## W2SnTe2S2Se2, two-dimensional structure
GGA-PBEsol results
remark: doubtful
mixing enthalpy ΔH_mix with respect to W2SnS4Se2 and W2SnTe4Se2 in the same 2D structure: -15.36 meV/atom